Q: What does HSE06 give for V2WSe4S2 (space group P3m1)?
A: The theoretical Eg^dir is 1.18 eV and the theoretical band gap including spin-orbit coupling is 0.73 eV.

Q: What does r2SCAN give for Hf2CuZn (space group Fm-3m)?
A: The slope of ln(magnetic moment) vs. ln(volume) is 1.26 and the hydrostatic bulk modulus is 130 GPa.

Task: estimate the r2SCAN result for YMg4Ag2 (space group P4_2/mnm).
Answer: imaginary part of the interband dielectric function at 3 eV 7.0 and imaginary part of the interband dielectric function at 5 eV 2.9

Q: What does r2SCAN give for Ca2Au2Sn (space group P4/mbm)?
A: The imaginary part of the interband dielectric function at 3 eV is 6.5 and the imaginary part of the interband dielectric function at 5 eV is 4.6.

Q: What does r2SCAN+rVV10 give for Sr2ZnAsP (space group P2_1/m)?
A: The main component Vzz of the EFG tensor at Zn is 12.5 ×10²¹ V/m², the asymmetry parameter η of the Zn EFG tensor is 0.48, the absolute value of the nuclear quadrupole coupling constant of zinc is 36.9 MHz, the highest NQR transition frequency for Zn is 10.6 MHz, the main component Vzz of the EFG tensor at As is 5.18 ×10²¹ V/m² and the asymmetry parameter η of the As EFG tensor is 0.69.

Task: estimate the r2SCAN+rVV10 result for LiTlY2Cl8 (space group P2/m).
Answer: main component Vzz of the EFG tensor at Li 0.118 ×10²¹ V/m², asymmetry parameter η of the Li EFG tensor 0.54, absolute value of the nuclear quadrupole coupling constant of lithium 0.114 MHz, highest NQR transition frequency for Li 0.060 MHz, main component Vzz of the EFG tensor at Tl 10.1 ×10²¹ V/m² and asymmetry parameter η of the Tl EFG tensor 0.88

Q: What does r2SCAN give for Ca2Ni3AgAs4 (space group P-4m2)?
A: The bulk modulus B is 100 GPa.

Task: estimate the r2SCAN+rVV10 shifted to the HSE06 gap result for NaSr2LaSe4 (space group P2/m).
Answer: refractive index n at 44° from [100] (λ = 589 nm) 2.39, index of refraction along b at a wavelength of 589 nm 2.42 and refractive index at 25° from [001] at a wavelength of 589 nm 2.48

Q: What does r2SCAN give for Zr3AuZn8 (space group R3m)?
A: The Bader volume averaged over Zr sites is 16.1 Å3, the Bader volume averaged over Au sites is 23.2 Å3 and the Bader volume averaged over Zn sites is 15.2 Å3.

Q: What does r2SCAN give for Ca3Sc2(SeO3)6 (space group R-3c)?
A: The enthalpy of formation is -2.00 eV per atom.

Task: estimate the r2SCAN+U result for BaMn2(PO4)2 (space group R-3).
Answer: second-order elastic constant C11 178 GPa, second-order elastic constant C12 73.0 GPa, second-order elastic constant C13 42.4 GPa, second-order elastic constant C33 67.6 GPa, second-order elastic constant C44 39.3 GPa and second-order elastic constant C14 -7.6 GPa

Task: estimate the r2SCAN result for SrNi5Sb3 (space group Cmcm).
Answer: bare plasma frequency ωpl 2.77 eV, Fermi velocity vF (rms) 3.20 ×10⁵ m/s, product of resistivity and mean free path 21.6 ×10⁻¹⁶ Ω m², lowest plasma frequency ωp 2.22 eV, highest plasma frequency ωp in any direction 3.16 eV and ρ0λ along the best axis 17.1 ×10⁻¹⁶ Ω m²

Task: estimate the r2SCAN result for MgZn6Ga12 (space group R-3).
Answer: imaginary part of the interband dielectric function at 3 eV 11 and imaginary part of the interband dielectric function at 5 eV 2.5

Q: What does r2SCAN+rVV10 give for RbCuPtSe3 (space group P2_1/m)?
A: The bare plasma frequency ωpl is 1.13 eV, the Fermi velocity vF (rms) is 2.02 ×10⁵ m/s, the product of resistivity and mean free path is 83.8 ×10⁻¹⁶ Ω m², the lowest plasma frequency ωp is 0.20 eV, the highest plasma frequency ωp in any direction is 1.82 eV and the ρ0λ along the best axis is 34.8 ×10⁻¹⁶ Ω m².

Q: What does r2SCAN give for MgCr4S8 (space group R3m)?
A: The enthalpy of formation is -0.98 eV per atom.

Q: What does r2SCAN give for ErZnGa (space group P6_3mc)?
A: The imaginary part of the interband dielectric function at 0.5 eV is 4.5, the imaginary part of the interband dielectric function at 0.75 eV is 2.0, the imaginary part of the interband dielectric function at 1 eV is 27, the imaginary part of the interband dielectric function at 1.25 eV is 26, the imaginary part of the interband dielectric function at 1.5 eV is 50 and the imaginary part of the interband dielectric function at 2 eV is 25.